Calculated properties

Crystal & Symmetry & System & Theory & Computed band gap E$_{g}$ [eV] \\
\hline
monoclinic Ti$_{2}$HfMoC$_{4}$ & P2/m, monoclinic & at the lattice parameters of Ti$_{2}$WMoC$_{4}$ & r2SCAN-L & 0.0 \\